Li3Sm2YTe6 (No. 12); r2SCAN+rVV10 shifted to the HSE06 gap; refractive index in the long-wavelength limit 2.78; high-frequency relative permittivity 7.71; n at 589 nm 3.19; long-wavelength Δn 0.122; refractive-index anisotropy at 589 nm 0.242; direct absorption edge (α = 1 μm⁻¹) 2.72 eV
Rb3TlO2 (No. 59); r2SCAN+rVV10 shifted to the HSE06 gap; refractive index in the long-wavelength limit 2.01; high-frequency relative permittivity 4.04; n at 589 nm 1.86; long-wavelength Δn 0.054; refractive-index anisotropy at 589 nm 0.956; direct absorption edge (α = 1 μm⁻¹) 1.71 eV
Cs4NiP2S8 (No. 2); r2SCAN+rVV10 shifted to the HSE06 gap; refractive index in the long-wavelength limit 1.96; high-frequency relative permittivity 3.84; n at 589 nm 2.01; long-wavelength Δn 0.157; refractive-index anisotropy at 589 nm 0.183; Abbe number 24
Cr2S3 (chromium(III) sulfide) (No. 11); r2SCAN shifted to the HSE06 gap; refractive index in the long-wavelength limit 3.09; high-frequency relative permittivity 9.54; n at 589 nm 3.89; long-wavelength Δn 0.208; refractive-index anisotropy at 589 nm 0.456; direct absorption edge (α = 1 μm⁻¹) 2.11 eV